Simulation summary

the gas-phase ligand-exchange reaction Zr(N(CH₃)₂)4 + Si₂H₆ → ZrH(N(CH₃)₂)3 + CH₃N(CH₃)SiH₂SiH₃ was studied in ωB97X-D3(BJ), where its Zr-H distance (new bond in the first product) equals 1.90 Å, its Zr-H Mayer bond order (new bond in the first product) equals 0.96, its Hirshfeld charge on the Zr in the first product equals 0.57 e, its Si-N distance (new bond in the second product) equals 1.72 Å, its Si-N Mayer bond order (new bond in the second product) equals 1.12 and its Hirshfeld charge on the Si at the reaction site in the second product equals 0.26 e.